[RPBE] Ce4FeCo3Si4 [P-42m], (001)-oriented surface: RPBE adsorption energy of N = -1.16 eV
[r2SCAN] Al2Si2O7 [Aea2]: enthalpy of formation = -3.10 eV/atom; vs experiment: Al2Si2O7 (phase not stated): formation enthalpy = -767.5 kcal/mol (298 K)